Simulation summary

DFT (r2SCAN) gives Ta4Mo3Fe(112) [Pmmm, #47] a specific surface energy of 2.85 J/m2.
DFT (r2SCAN) predicts that Ag2GaAlTe4(102) [I-4, #82] has a specific surface energy of 0.34 J/m2.